Q: What does PBE give for the neutral Na_i defect in ordered K0.2Na0.8Cl [C2/m, monoclinic] (30-atom supercell) (remark: doubtful: it relaxed to a cell whose proportions differ from the given one's by over 8%)?
A: The calculated largest energy gap near the Fermi level is 4.400 eV and the calculated ε(lowest unoccupied) − ε(highest occupied) is 0.000 eV.